First-principles data

1. Sn₂S₂SeTe (P3m1), +1% (0001) biaxial strain: PBE+D3(BJ) cell parameter a 3.837 Å, c-axis lattice parameter 11.92 Å, calculated density 5.551 g/cc, ⟨dNN⟩ 2.701 Å, minimum distance from S to its nearest neighbors 2.634 Å, maximum first-shell bond length around sulfur 2.636 Å
2. KAgIn2Se4 (I-4): DFT-PBE electron band mass 0.12 mₑ
3. Ga₄Te₂SeS (P3m1): GW (G0W0@PBEsol) calculated minimum direct band gap 0.785 eV
4. potassium aurate (Cmcm): DFT-PBEsol (remark: doubtful) cell parameter a 4.320 Å
5. elpasolite CLYC (Fm3̄m), uniaxial [110] strain of +1%: DFT (r2SCAN) total (electronic + ionic) dielectric constant 10
6. Li2BaMgP2O8 (P-3): DFT-PBE mean atomic volume 12 Å3/atom
7. LaMnSi₂ (Cmcm), (100) in-plane biaxial strain of -3%, no out-of-plane cell relaxation: DFT-PBEsol (remark: doubtful) energy relative to the unstrained structure 29.57 meV/atom
8. Sr₂SnMnO₆ (P4/mmm): PET-OMat-S (machine-learned potential) (remark: not the ground state; without LO-TO splitting) highest-frequency Γ mode without LO–TO splitting 742 cm-1
9. Na₂MgSn (P6₃/mmc), uniaxial [0001] strain of +1%: MACE-MPA-0+D3(BJ) (machine-learned potential) min. optical phonon freq. at Γ (imag. as negative) 53.50 cm-1
10. La3ScN (Pm-3m): DFT-PBEsol ΔEf -0.5 eV atom⁻¹
11. Al₂NP (Pmc2₁): DFT (r2SCAN) Voigt–Reuss–Hill shear modulus 74.01 GPa, Young's modulus (Voigt–Reuss–Hill average) 187.4 GPa, Poisson's ratio νH in the Hill approximation 0.266, Vickers hardness (empirical model) 11.18 GPa, longitudinal wave velocity of the polycrystalline aggregate 9.121 km/s
12. In2GaSb3 (Imm2): DFT (r2SCAN) directionally averaged hole effective mass (harmonic mean) 0.053 mₑ
13. Zn3SeTe2 (Immm): PET-OMat-S (machine-learned potential) ΔEf -0.2 eV atom⁻¹
14. Sc₂InGaS₆ (Cm), -1% (001) biaxial strain: DFT-PBEsol maximum first-shell bond length around indium 2.796 Å, εzz (z normal to the (001) plane) 0.849 %
15. NiS (Cmc21): DFT-PBE calculated density 4.684 g/cc, ⟨dNN⟩ 2.186 Å, cell parameter a 3.489 Å, cell length b 6.059 Å, c-axis lattice parameter 6.088 Å, average distance from the Ni site to its 4 nearest neighbors 2.190 Å; vs experiment: NiS (millerite, R3m): density = 5.3 g/cm³
16. Ga3AsSb2 (Imm2), +1.6% biaxial strain in the (001) plane: DFT-PBEsol maximum first-shell bond length around arsenic 2.531 Å, εzz (z normal to the (001) plane) -1.573 %
17. ordered In₀.₅Ga₀.₅P (Cm), -1% (001) biaxial strain: DFT-PBEsol energy relative to the unstrained structure 1.955 meV/atom, average in-plane stress (tensile positive) -1.338 GPa
18. PbGe3Se4 (Pm), +3% biaxial strain in the (001) plane: DFT (LDA) directionally averaged hole effective mass (harmonic mean) 0.802 mₑ, energy relative to the unstrained structure 11.50 meV/atom, average in-plane stress (tensile positive) 2.479 GPa
19. ordered K₀.₄Na₀.₆I (I4/mmm): DFT (r2SCAN) (remark: without LO-TO splitting) highest-frequency Γ mode without LO–TO splitting 164 cm-1
20. Sc₂YN₃ (Immm), using the Sc₂InN₃ cell parameters: hybrid DFT (HSE06) calculated band gap Eg 0.9 eV
21. SnGeSi2O8 (P3m1): DFT-PBEsol electron band mass 0.58 mₑ
22. zinc-blende gallium antimonide, uniaxial [111] strain of +1%: DFT-PBE min. optical phonon freq. at Γ (imag. as negative) 208.8 cm-1
23. CuSnO₂ (P4/nmm): DFT (LDA) density of electronic states g(E) within roughly 0.2 eV on either side of the Fermi level 0.366 states/eV per atom
24. MoFeCuZn (P4mm): PET-OMat-S (machine-learned potential) compression modulus 156 GPa
25. Ca₂Pb₃SnSb₂ (P4̄m2), sheared by +0.75% between the [110] and [001] axes: DFT-PBE density of electronic states g(E) within roughly 0.2 eV on either side of the Fermi level 0.567 states/eV per atom, energy relative to the unstrained structure 0.039 meV/atom, shearing stress 0.081 GPa
26. Sc5In2N7 (I4/mmm), +0.75% uniaxial strain along [001]: DFT-PBE cell parameter a 3.222 Å, c-axis lattice parameter 32.48 Å, calculated density 5.441 g/cc, ⟨dNN⟩ 2.259 Å, minimum distance from In to its nearest neighbors 2.279 Å, maximum first-shell bond length around indium 2.395 Å
27. SnSi₄C₃Ge₂ (P3m1): MACE-MPA-0 (machine-learned potential) (remark: without LO-TO splitting) highest-frequency Γ mode without LO–TO splitting 798 cm-1
28. Sn7ZnO8 (Cm), -2% uniaxial strain along [100]: DFT (LDA) calculated minimum direct band gap 0.456 eV
29. CuSn₂Zn₃O₆ (Pmm2), at 6 gigapascals: PBE+D3(BJ) mean atomic volume 12 Å3/atom
30. BST50 (P4/mmm): DFT-PBEsol (remark: doubtful) directionally averaged hole effective mass (harmonic mean) 1.141 mₑ
31. Cu₂InGaO₄ (P3̄m1), uniaxial [0001] strain of +1%: DFT (LDA) calculated minimum direct band gap 0.965 eV
32. PtPdNi₂Ge₄ (Pm): TPSS (remark: doubtful: the average over energy may be far from the value at the Fermi level itself, and can even change the other way) density of electronic states g(E) within roughly 0.2 eV on either side of the Fermi level 0.300 states/eV per atom